DFT results

When cleavage of bromine from surface-bound SiBr4, with SiBr3 and Br both staying adsorbed, on NbSi2(10-12) terminated by silicon is calculated with harmonic transition-state theory on RPBE//rev-vdW-DF2, the log10 of the reverse rate constant in s⁻¹ at 300 °C, per site at unit coverages is -0.9 and the log10 γ at 300 °C, γ = reaction probability per gas-surface collision is -11.5.
When gaseous In(NCO)2⁻ (singlet, anion of: bis(isocyanato)indium) is calculated with ωB97X-D3(BJ), the ZPE is 0.671 eV, the smallest harmonic wavenumber is 18 1/cm and the max. harmonic vib. freq. is 2280 1/cm.
We ran ωB97M-V//r²SCAN+rVV10 with a CCSD(T) cluster correction on the etch step (*O)2SiF2 + HCl(g) → (*O)SiClF2 + *OH (HCl breaking the Si-O back bond) on hydroxylated α-quartz SiO2(0001) with 9.7 geminal silanols per nm² (lateral cell area of 1.44 nm²) (remark: not checked against measurements) and found that its initial-state adsorption energy E_ads (negative values indicate binding) is -0.48 eV and its product energy with respect to the separated reactants is 0.79 eV.
When Sn-doped Si3Ge (P-4m2, 2.08% of Ge sites substituted, 2.5×10²⁰ cm⁻³) (ordered alloy, periodic dopants in charge state q = 0, undoped lattice parameters from r2SCAN, w/o SOC) is calculated with TASK on r²SCAN geometries (remark: not checked against measurements), the Ω_cell × rms electron–dopant matrix element Mkk′ for k and k′ 0.38 Å⁻¹ apart at 0.18 eV from the band edge is 20 eV Å³.
When tetrakis(tert-butoxo)hafnium adsorbed on a-Si3N4 with an areal density of 4.3 per nm² for NH2 and 4.3 per nm² for NH (lateral cell area: 2.33 nm²) is calculated with transition-state theory on HSE06-D3(BJ)//r²SCAN+rVV10 (remark: not checked against measurements; one patch of a glass that a learned potential made; the slab has a lower form), the activation energy of non-dissociative desorption at 250 °C (Arrhenius) is 1.44 eV, the decadic logarithm of the molecular desorption rate constant in s⁻¹ at 150 °C is 6.9, the decadic logarithm of the molecular desorption rate constant in s⁻¹ at 250 °C is 10.2 and the decadic logarithm of the molecular desorption rate constant in s⁻¹ at 350 °C is 12.4.
We ran r²SCAN ΔSCF on HSE06 geometries on an Al atom (bonded to 4 O at 1.76 to 1.77 Å; 5.2 Å into the amorphous Al2O3 from the interface) in a stack of amorphous Al2O3 on amorphous InGaZn4O7 (remark: atoms' shifts narrowly missed their lab check; one small model of the interface; the frozen core made Al's shifts 12% off in test molecules) and found that its Al 2p chemical shift from the average binding energy in the bulk-like region of the amorphous Al2O3 is 0.21 eV.
We ran HSE06 on r²SCAN+rVV10 geometries on planar-constrained hexagonal h-GaN with 25% of the cations replaced by Er (0 GPa, Ga36Er12N48 quasirandom supercell, single configuration) (remark: not checked against measurements; 4f levels left out) and found that its E_VBM − E_VBM(wurtzite), aligned at the anions is 0.78 eV and its CBM relative to wurtzite CBM (aligned at the anions) is -0.12 eV.
We ran LDA on Gd-doped tetragonal (P42/nmc) HfO2 with Gd on 6.25% of cation sites and compensating vacancies on 1.56% of O sites (epitaxial constraint: polar phase (111), biaxial strain 0%, orientation of lowest energy for this phase, 1 SQS, Hf30Gd2O63) (remark: not checked against measurements; the tetragonal cell is distorted, and is tetragonal only on average) and found that its smallest pseudocubic lattice constant is 5.039 angstrom, its middle pseudocubic lattice parameter is 5.050 angstrom and its longest pseudocubic lattice constant is 5.105 angstrom.
We ran r²SCAN+rVV10 on pseudomorphic gold on a bare TaC (100) surface (remark: this method missed its lab check on wetting) and found that its layer 1 addition energy per atom, relative to the equilibrium bulk metal (negative: wets) is 0.63 eV, its ΔE per atom for adding monolayer 2 from unstrained bulk metal is -0.14 eV, its ΔE per atom for adding monolayer 3 from unstrained bulk metal is -0.02 eV, its change in surface free energy from the first ML at 0 K, with the metal chemical potential set to the bulk metal is 1.02 J/m2 and its binding energy per atom of the first monolayer relative to free atoms (positive = bound) is 3.19 eV.
We ran LAK ΔSCF on r²SCAN geometries on an O atom (bonded to 3 Ti at 2.10 to 2.40 Å and 2 Zr at 2.17 to 2.32 Å; 2.9 Å from the defect's centre; 1.5 Å outside the electrode's outer plane that the polarization points away from) at F on O's site (1.3 Å outside the electrode's outer plane that the polarization points away from) in a stack of TiN(111)/Hf0.5Zr0.5O2 (orthorhombic)/TiN(111) + 5.6 O/nm² (remark: atoms' shifts narrowly missed their lab check; one small model of the interface; the oxide has a head-to-head domain wall; the shift's zero is unsure by a few tenths of an eV) and found that its core-level O 1s binding-energy shift (relative to the mean line 3 to 5.5 Å from the metal in the orthorhombic Hf0.5Zr0.5O2 without the defect) is -0.32 eV.
We ran G₀W₀@r²SCAN + r²SCAN relaxation energies on C on Zr's site in ZrO2 (Pca21) (remark: the host's gap may be too narrow; the carriers probably lie mostly on the host's atoms; not converged with the cell's size; not checked against measurements) and found that its (0/2-) thermodynamic transition level above the valence band edge is 4.21 eV.
When wurtzite GaN with Ca on 6.25% of the cation sites and compensating vacancies on 2.08% of the N sites (zero stress, single Ga45Ca3N47 SQS, homogeneous polarization switching via the nonpolar h-BN-like phase) is calculated with LDA (remark: the same calculation in r2SCAN+rVV10 missed its lab check; real films switch at far lower fields), the intrinsic coercive field from max. dE/dP along the path, forward switching is 40.1 MV/cm and the ideal coercive field from the steepest point of the switching energy profile, backward is 40.0 MV/cm.